Calculated properties

Crystal  Space group  Case  Functional  Average volume per atom [Å³/atom]
hexagonal KCs2As  P6_3/mmc  -  r²SCAN+rVV10  42.9
trigonal Al3CuNi  P3m1  -  r2SCAN  14.0
monoclinic calcium hexafluorozirconate  C2/c  non-spin-polarized  r2SCAN  12.7
tetragonal GaNi5P  P4/mmm  -  r2SCAN  11.2
hexagonal Na3SCl  P6_3mc  -  r²SCAN+rVV10  25.8
tetragonal Pt4Se2SCl2  I-4m2  -  r2SCAN  21.8
monoclinic NbSBr3  C2  -  r²SCAN+rVV10  29.6
orthorhombic NiZrSi  Pnma  -  r2SCAN  14.8